With r2SCAN, we obtain for a S–N defect pair (SO–NO) in monoclinic HfO$_{2}$ (#14) (charge +1, on the O site with 3 Hf at 2.04 to 2.14 Å, atom: Hf with 5 O at 2.06 to 2.22 Å, 1 N at 2.22 Å and 1 S at 2.42 Å, 2.2 Å from the defect) a Bader charge of Hf (ground state) of 2.51 e and a change in the Bader charge of Hf (from the perfect crystal) of -0.14 e.
With TASK, we obtain for interstitial O near the interface of amorphous Al2O3 on amorphous InGaZnO4 (1.5 Å into the amorphous InGaZnO4 from interface 1, bonded to 1 O at charge +2, bonded to 1 Al + 1 Ga at charge -2) (remark: one site in one model; the glass itself may hold the carrier; includes a wider rearrangement of the stack; not converged with the cell's size; the same calculation in HSE06 missed its lab check) a transition level above valence band of amorphous InGaZnO4 (+2/+1) of 0.19 eV.
Calculations on the reaction CCCHCHO* → CHCHCC* + O* on Cu(111) with rev-vdW-DF2 yield a C-O distance in the transition state (breaking bond) of 1.98 Å, a magnitude of the transition state's imaginary frequency (rigid slab) of 341 cm-1, a net Bader charge on the adsorbate in the transition state of -1.43 e and a zero-point correction to the forward barrier of -0.07 eV.
Calculations on the H-transfer step from adsorbed WO$_{2}$(C$_{2}$H$_{5}$)Cl to the W(110) surface, WO$_{2}$(C$_{2}$H$_{5}$)Cl* → WO$_{2}$(C$_{2}$H$_{4}$)Cl* + H* with RPBE//rev-vdW-DF2 (remark: this method puts whole depositions too far uphill) yield a reaction energy (each species adsorbed separately) of -0.19 eV.
With ωB97X-D3(BJ), we obtain for gaseous RuO2F2 (name: difluorodioxoruthenium) a zero-point energy of 0.298 eV, a lowest harmonic wavenumber of 182 cm-1 and a highest harmonic wavenumber of 1099 cm-1.
Calculations on gaseous InCl2(NEt2) (name: dichloro(diethylamido)indium) with PBE0-D3(BJ)//ωB97X-D3(BJ) (remark: not checked against measurements) yield a vertical ionization energy of 8.22 eV, a vertical electron affinity of 0.40 eV, an adiabatic electron affinity of 1.79 eV and an anion vertical detachment energy of 2.59 eV.
With transition-state theory with Eckart tunneling on ωB97M-V//ωB97X-D3(BJ), we obtain for the gas-phase ligand exchange Cu(Me-amd) + AlH3 → CuH + AlH2(Me-amd) (Me-amd: N,N'-dimethylacetamidinate) (remark: not checked against measurements; in ωB97M-V at 300 °C it's limited by collisions, so only an upper bound; overstated, as the saddle lies below the reactants; the pair may be trapped as a complex) a log10 of the reaction probability per collision (100 °C, high-pressure limit) of 0.0, a log10 of the reaction probability per collision (200 °C, high-pressure limit) of 0.0, a log10 of the reaction probability per collision (300 °C, high-pressure limit) of 0.0 and a log10 of the reaction probability per collision (400 °C, high-pressure limit) of 0.0.
Calculations on an In atom (bonded to 5 O; 2.26 Å from the defect) at interstitial H (charge +1; as a hydroxyl; nearest metals In at 2.3 Å, In at 2.6 Å, Zn at 2.6 Å, In at 2.6 Å and In at 2.8 Å) in amorphous In-Ga-Zn oxide (In:Ga:Zn = 4:1:1) with r2SCAN (remark: not checked against measurements; a learned potential made the glass; without the cell's charged background, about 0.2 eV higher per unit of positive charge; with the core hole its sign may differ) yield an initial-state In 1s binding-energy shift (relative to its element's mean in the defect-free film) of 0.20 eV and an initial-state In 1s binding-energy shift (relative to the same atom without the defect) of 0.37 eV.
Calculations on an isolated P⁰–Fe⁰ atom pair (lowest electronic state found, classical scattering by the repulsive part of the potential, by centre-of-mass energy) with scalar-relativistic ωB97M-V (remark: not checked against measurements) yield a momentum-transfer cross section (at 100 eV) of 2.90 Å², a momentum-transfer cross section (at 300 eV) of 1.77 Å², a momentum-transfer cross section (at 1000 eV) of 0.875 Å² and a momentum-transfer cross section (at 3000 eV) of 0.402 Å².
Calculations on the reaction OH* + MeSH → SMe* + H2O (MeSH = methanethiol) on methylated amorphous SiO2 (a model of SiOCH), with 2.8 Si-CH3 and 1.4 OH per nm² (1.45 nm² cell) with optB88-vdW//r2SCAN+rVV10 (remark: not checked against measurements; one patch of a glass that a learned potential made; the slab may have a lower form) yield a reaction energy (from the separated reactants to the adsorbed products) of 0.01 eV, a reaction energy (from the separated reactants to the separated products) of 0.36 eV and a desorption energy of the gaseous product of 0.34 eV.
Calculations on the gas-phase abstraction Ir(MeCp)(cod) + OH → Ir(cyclo[CH2CH2CHCHCH2CHCHCH])(MeCp) + H2O (cod: 1,5-cyclooctadiene) with ωB97X-D3(BJ) yield a C-H distance (reacting bond in the first reactant) of 1.11 Å, a C-H Mayer bond order (reacting bond in the first reactant) of 0.93, a Hirshfeld charge on the Ir in the first reactant of 0.19 e and a Hirshfeld charge on the C at the reaction site in the first reactant of -0.08 e.
With rev-vdW-DF2//r2SCAN+rVV10, we obtain for MoO2Cl2 adsorbed on a full inhibitor layer of (dimethylamino)trimethylsilane (bound by SiMe3(NMe2) → SiC5H14N* + ½ H2; 2.0 per nm²) on bare Co(0001) (1.47 nm² cell) (remark: not checked against measurements) a molecular adsorption energy (negative if bound) of -2.37 eV.
With transition-state theory on rev-vdW-DF2//r2SCAN+rVV10, we obtain for the reaction Ru(EtCp)(dmpd) → C14H19Ru* + H* (by C-H scission; Ru(EtCp)(dmpd) = (2,4-dimethylpentadienyl)(ethylcyclopentadienyl)ruthenium) at a full inhibitor layer of bis(dimethylamino)dimethylsilane (bound by SiMe2(NMe2)2 → SiC6H17N2* + ½ H2; 1.9 per nm²), less one molecule per cell, on bare (0001) face of ruthenium (1.57 nm² cell, gas at 10 Pa) (remark: not checked against measurements; an unconfirmed saddle; with estimated vibrations) a Arrhenius activation energy of the reaction from the adsorbed state (250 °C) of 0.31 eV, a log10 of the rate constant of the reaction from the adsorbed state in s⁻¹ (250 °C) of 11.0, a log10 of the reverse rate constant in s⁻¹ (250 °C) of 5.5 and a log10 of the reaction probability per collision (250 °C) of 0.0.
With rev-vdW-DF2, we obtain for an adlayer of CH3O on Sc/Si-terminated ScSi(010) (axes c < a < b) (1.16 nm² cell) (remark: not checked against measurements) a mean formation energy per adsorbate (0.9 per nm², against CH4(g), H2O(g) and H2(g)) of -0.69 eV and a mean formation energy per adsorbate (2.6 per nm², against CH4(g), H2O(g) and H2(g)) of -0.69 eV.
Calculations on a substitutional Zn impurity at the B site in cubic BAs (F-43m) (q = -1, without phonon-carrier scattering) with r2SCAN + T-matrix and Boltzmann transport (remark: this method missed its lab check on dopants that give free carriers) yield a lattice thermal conductivity at 300 K (1e17 defects/cm³) of 1420 W/(m K), a lattice thermal conductivity at 300 K (1e18 defects/cm³) of 1200 W/(m K), a lattice thermal conductivity at 300 K (1e19 defects/cm³) of 554 W/(m K), a lattice thermal conductivity at 300 K (1e20 defects/cm³) of 158 W/(m K) and a lattice thermal conductivity at 300 K (1e21 defects/cm³) of 56.1 W/(m K).
Calculations on a Ga atom (bonded to 4 O; 3.86 Å from the defect) at an O vacancy holding two H (charge +2; as one H on metal and a hydroxyl; the missing O was bonded to 1 In and 3 Ga; nearest metals Ga at 1.9 Å, Ga at 2.2 Å, Ga at 2.3 Å, In at 2.5 Å and Ga at 3.6 Å) in amorphous In-Ga-O with In:Ga = 1:5 with LAK on r2SCAN geometries (remark: such values missed their lab check; a learned potential made the glass) yield a quadrupole coupling C_Q of ⁷¹Ga of 28.6 MHz.